First-principles data

When adsorbed N2H4 on Ru(10-15) with preadsorbed NH at 8.9 per nm² (periodic surface cell of 1.35 square nanometres) is calculated with RPBE//rev-vdW-DF2 (remark: the same calculation in rev-vdW-DF2 missed its lab check on clean surfaces), the chemisorption or physisorption energy (negative if bound) is -0.02 eV and the ΔE_ads relative to the clean surface (positive = weaker adsorption) is 1.17 eV.